rev-vdW-DF2 gives W(C2H4)Cl4/W(110) (remark: some starts fell apart, so it may be short-lived) a shortest bond from adsorbate W to surface W of 2.65 Å, a shortest bond from adsorbate C to surface W of 2.24 Å, a shortest bond from adsorbate H to surface W of 2.10 Å, a shortest bond from adsorbate Cl to surface W of 2.45 Å, a W-C bond length within the adsorbate of 2.34 Å and a W-H bond length within the adsorbate of 2.12 Å.
HSE06 ΔSCF on r2SCAN geometries gives a substitutional Rh impurity at the Si site in zincblende SiGe (an ordered alloy, charge -1, atom: Ge with 3 Si at 2.33 to 2.41 Å and 1 Rh at 2.36 Å, 2.4 Å from the defect) (remark: such values missed their lab check; metastable, as the same atoms form a lower defect; one k-point can split like atoms by about 0.3 eV) a core-level Ge 2p binding-energy shift (relative to the perfect crystal) of -0.98 eV.
ωB97M-V/C-PCM//B3LYP-D4 predicts that the aqueous cleavage of the Si-N bond of Si(OPO(OH)2)(OH)2-NHSiH3 (a cluster model of nitride in phosphoric acid) by HF with H3O⁺ (3 further explicit waters, etchant at 1 mol/L, its parts already together, associative path) (remark: this method missed its lab check; ωB97M-V's Si-N barriers are far below those from measured etch rates) has a Gibbs energy barrier at 25 °C (largest rise from the reactants or any minimum reached first) of 17.7 kJ/mol and a log10 of the Eyring rate per bond in s⁻¹ (25 °C, 1 mol/L of preassociated etchant) of 9.7.
r2SCAN ΔSCF on r2SCAN+rVV10 geometries predicts that an N atom (in C6H18N3Zr; bonded to 2 C and Zr) of reacted ZrCp(NMe2)3 (split into C6H18N3Zr (on Al and O) and C5H5 (on Al)) on bare α-Al2O3 (0001) substrate (coverage 0.73 per nm²) (remark: not checked against measurements; other products may be lower) has a core-level N 1s binding-energy shift (relative to N bonded to 2 C and Zr in gaseous ZrCp(NMe2)3) of 0.02 eV, an initial-state part of the N 1s shift (relative to N bonded to 2 C and Zr in gaseous ZrCp(NMe2)3) of 0.83 eV and a final-state (screening) part of the N 1s shift (relative to N bonded to 2 C and Zr in gaseous ZrCp(NMe2)3) of -0.81 eV.